[RPBE] Co at the Σ9 (221)[1-10] symmetric tilt grain boundary in fcc Ir, segregant areal density 1.13 nm^-2 (remark: the same calculation in r2SCAN missed its lab check): segregation energy at the most favorable segregation site, referenced to the lowest-energy bulk Ir site (negative means segregation is favorable) = -0.07 eV